Simulation summary

| crystal | space group | case | theory | remark | result | measured |
|---|---|---|---|---|---|---|
| Pd<sub>4</sub>Sb<sub>4</sub>Sr<sub>3</sub> | Pmmm | Sr<sub>i</sub> (q = 0), 33-atom cell, from the pure elements | TM | doubtful: it includes the strain energy of another functional's geometry | formation energy 0.9 eV | - |
| B<sub>2</sub>V | P-3m1 | F<sub>B</sub>, 1 in 36 | PBEsol | - | density of states within about 0.4 eV of the Fermi level 0.409 states/eV per atom | - |
| Na₃HoCl₆ (001) | #14 | 10.1 Å thick | PBEsol | doubtful: the cells may be in different spin or electronic states, so their differences needn't come from the stated change | electron affinity 5.6 eV | - |
| (100) Ge<sub>2</sub>Rh<sub>5</sub>Si surface | Pbam | 5.4 Å film | HISS | - | work function 4.7 eV | - |
| (110) AgMg<sub>4</sub>Sc<sub>3</sub> surface | P4/mmm | 7.4 Å film | PBEsol | - | density of states within about 0.2 eV of the Fermi level 1.187 states/eV per atom | - |
| (001) Cu<sub>3</sub>In<sub>2</sub>Pd<sub>4</sub> surface | C2/m | 15.9 Å film | r2SCAN | - | mean distance to the nearest neighbour 2.619 Å; distance between the film's outermost nuclei 14.69 Å; shortest distance between two atoms 2.479 Å | - |
| As<sub>2</sub>Rh<sub>2</sub>SeTe | P2<sub>1</sub> | - | r2SCAN | - | volume 19 Å³ per atom | - |
| Ti2Rh | I4/mmm | (110) surface, 8.6 Å film | r2SCAN+D3(BJ)-ATM | - | computed band gap 0.0 eV | bulk Ti2Rh (phase not stated): band gap = 0 eV (a metal, no gap) |
| AlCuIrNb | F-43m | - | LAK | doubtful: it includes the strain energy of another functional's geometry | formation energy -0.6 eV per atom | - |
| C<sub>4</sub>Ta<sub>3</sub>Zr | Pmmm | V<sub>Ta</sub> (q = 0) (site 1 of 2), 32-atom cell | rev-vdW-DF2 | doubtful | density of states within about 0.4 eV of the Fermi level 0.260 states/eV per atom | - |
| Ta<sub>3</sub>W<sub>2</sub> | I4/mmm | Re<sub>W</sub>, 1 in 10 | PET-MAD-S 1.6 (machine-learned potential) | - | substitution energy -0.7 eV | - |
| (001) As<sub>2</sub>GeNi<sub>5</sub> surface | Immm | 16.8 Å film | r2SCAN+rVV10 | - | density of states within about 0.2 eV of the Fermi level 0.567 states/eV per atom | - |
| perovskite O<sub>3</sub>TiY | - | - | HLE16 | - | largest spin moment on one atom 1.004 μB | ordered moment = 0.77 μB (powder, for Ti, low temperature, neutron diffraction) |
| AlLa<sub>2</sub>Mg | Fm-3m | - | r2SCAN+SOC | - | formation energy -0.3 eV per atom | - |
| KAuSe | Cmcm | (100) surface, 9.7 Å film | optPBE-vdW | - | computed band gap 1.6 eV | - |
| GaIn<sub>3</sub>SSe<sub>3</sub> | - | V<sub>Se</sub> (q = 0) (site 3 of 3) in a sheet, 32-atom cell | TM | doubtful | ionization potential 5.6 eV | - |
| Sr2CaZn9 | C2/m | neutral Zn vacancy (site 1 of 3), 36-atom cell | PBEsol | - | density of states within about 0.4 eV of the Fermi level 0.480 states/eV per atom | - |
| (101) Al<sub>4</sub>Fe<sub>5</sub>Si surface | P4/mmm | 8.3 Å film | PBEsol | doubtful | density of states within about 0.2 eV of the Fermi level 0.789 states/eV per atom; spin polarisation near the Fermi level -2.21 %; largest spin moment on one atom 2.732 μB | - |
| (110) Cl<sub>3</sub>CrRb surface | C2/c | 12.0 Å film | HSE06 | not the ground state | largest spin moment on one atom 3.608 μB | - |
| ScRu2CoGa4 | R-3m | (11-20) surface, 10.6 Å film | r2SCAN+rVV10 | - | work function 4.6 eV | - |
| monoclinic BaIrO3 | C2/m | Sn substituting for Ir (site 2 of 4), 1 in 6 | PBEsol | doubtful | substitution energy -1.8 eV | - |
| NiAgF2 | R-3m | (11-20) surface, 8.7 Å film | PBEsol | - | work function 4.4 eV | - |
| (110) AlCuRh<sub>2</sub> surface | Fm-3m | 10.4 Å film | rev-vdW-DF2 | doubtful: it includes the strain energy of another functional's geometry | surface energy 2.1 J/m² | - |
| Nb<sub>8</sub>TaTi<sub>2</sub> | - | (001) surface slab, about 12 Å thick (on the ordered crystal's own axes), with Zr for the outermost Nb | HSE06 | - | computed band gap 0.0 eV | - |